Calculated properties

Crystal	System	Functional	out-of-plane distance from the center plane of the sheet [Å]	Atoms-in-molecules (AIM) charge on Pt [e]	Hirshfeld magnetic moment of Pt [Bohr magnetons]	net spin magnetization [Bohr magnetons]	Shortest Pt–O interatomic distance [Å]	Shortest Pt–C interatomic distance [Å]
single Pt atom on unsupported graphene with a six-carbon pore, one hexagon in size, whose 6 pore-edge atoms are substituted by O	at the saddle point for penetration through the sheet	r2SCAN+rVV10	1.81	0.43	0.00	0	1.88	1.88